PBE+D3(BJ) gives monoclinic AgLiH$_{2}$O$_{2}$ in Pm a cell volume per atom of 10.5 A^3/atom.